CsPbI3 in P-1 by r2SCAN+rVV10 → energy above competing phases 54 meV/atom